the second intermediate in the aqueous cleavage of the Y-O bond of YF2(H2O)-OY(OH)2(H2O) (a cluster model of Y2O3) by H2O2 (keeping its O-O bond), 3 further explicit waters, etchant at 1 mol/L, a path on which the metal first binds the new group; at this point: with the bond whole and a new group other than water on the metal | B3LYP-D4/C-PCM | Y-O distance (bond to the leaving group): 2.246 Å